| formula | symmetry | system | method | remark | result |
|---|---|---|---|---|---|
| reaction Al(N(CH3)2)(dmap)* → Al(N(CH3)2)* + dmap* on Al/Cu-terminated η2-CuAl(001) (axes b < c < a) | - | dmap: 1-dimethylamino-2-propoxide | harmonic transition-state theory on rev-vdW-DF2 | this method missed its lab check on barriers | log10 of the forward rate coefficient in s⁻¹ at 200 °C -5.0; log10 of the forward rate coefficient in s⁻¹ at 300 °C -1.6; log10 of the forward rate coefficient in s⁻¹ at 400 °C 0.8; 300 °C reverse rate constant per site at unit coverages, log10(k/s⁻¹) 1.3 |
| MgAl2O4 spinel | Fd-3m | interstitial W, with the pure elements as reservoirs | hybrid DFT (HSE06) | a lower state may be missing; a hybrid suits this metal reservoir poorly; not checked against measurements | ΔEf(q = 0) with the Fermi energy at the VBM 12.88 eV; ΔEf(q = -1) with the Fermi energy at the VBM 19.28 eV; ΔEf(q = -2) with the Fermi energy at the VBM 26.02 eV; ΔEf(q = -3) with the Fermi energy at the VBM 33.20 eV |
| fluorinated monoclinic HfO2(-111) surface (18.3 F/nm²) | - | Al atom (bonded to 3 Cl, and to F of the surface) of intact adsorbed AlCl3, at a coverage of 0.76/nm² | r2SCAN+rVV10 | the surface is metastable, as it has a lower form; a bond of the surface opens | smallest bonded Al–Cl distance 2.07 angstrom; maximum Al–Cl bond length 2.26 angstrom; bond length between adsorbate Al and surface F 1.77 angstrom; z coordinate relative to the highest non-hydrogen atom of the slab without adsorbate 1.7 angstrom |
| aluminium nitride | - | N self-interstitial neighboring B incorporated on the Al sublattice, charge 0, spin 1/2, about Cs symmetry, nucleus: Al with 5 N at 1.92 to 2.07 Å, 2.07 Å from the atom with the most spin | hybrid DFT (HSE06) | - | e²qQ/h of ²⁷Al 2.24 MHz; EFG asymmetry (Vxx − Vyy)/Vzz 0.54; N↑ − N↓ in the atom's Voronoi cell -0.003 electrons; s-projected spin magnetization within the atom's PAW sphere -0.001 electrons; p-projected spin magnetization within the atom's PAW sphere -0.003 electrons |